Computed values

[vdW-DF2] monoclinic CsRbAlGaS₄ (C2, monoclinic): hole effective mass (harmonic mean over directions) = 2.156 m₀, alloy formation enthalpy from the C2 parent compounds CsRbAl₂S₄ and CsRbGa₂S₄ = 2.197 meV/atom